Simulation summary

According to HSE06@PBE, In6GaAlN8 [P3m1] (+1.2% biaxial strain in the (0001) plane) has a calculated band gap Eg of 1.2 eV. At the optB88-vdW level, monoclinic Ga2SeSTe [#9] shows a calculated band gap Eg of 1.9 eV. At the AM05 level, tetragonal Hf3Nb2C3N2 [#139] shows a calculated band gap Eg of 0.0 eV. At the RS-DDH level, tetragonal AcInOS2 [#129] shows a calculated band gap Eg of 2.8 eV. At the GLLB-SC level, rhombohedral PbIn2SnO6 [#148] shows a calculated band gap Eg of 3.5 eV. According to HSE12s, trigonal Sr2YFe3O9 [#164] has a calculated band gap Eg of 0.0 eV. At the HSE06 hybrid DFT level, monoclinic Sn5CdSe6 [#12] shows a calculated band gap Eg of 0.4 eV. According to HSE06 hybrid DFT, ZrPd6Ga [Cmmm] (Cmmm order) has a calculated band gap Eg of 0.0 eV.